Computed values

When the Hᵢ–Hᵢ complex in rock-salt MgO (charge +1, spin 1/2, about D2h symmetry, nucleus: Mg with 2 H at 1.91 Å and 4 O at 1.95 to 2.07 Å, 2.51 Å from the atom with the most spin, mean of 2 alike) is calculated with r2SCAN on HSE06 geometries (remark: this charge is never the stable one), the ²⁵Mg quadrupolar coupling constant CQ is 3.56 MHz and the integrated spin magnetization in the atom's Voronoi volume is 0.021 electrons.